Simulation summary

Compound  Symmetry  Functional  Result
ZrNb$_{2}$C$_{3}$  C2/m, #12  isotropic Eliashberg theory in r2SCAN  superconducting temperature by isotropic Eliashberg theory 8.4 K
CuMg$_{2}$O$_{3}$  Immm, #71  r2SCAN+U  highest vibration at Γ, without the longitudinal shift 585 cm⁻¹; share of the strongest infrared line in the strength of all 28 %; strength of the strongest infrared line 1029 km/mol per formula unit; strength per volume of all the infrared lines 66.36 km/mol per Å³
Li$_{2}$BaGa$_{2}$O$_{2}$N$_{2}$  P4$_{2}$/m, #84  LDA  magnetic moment 0.00 μB per atom
RaSc$_{2}$O$_{4}$  Pnma, #62  r2SCAN  volume 13.9 Å³ per atom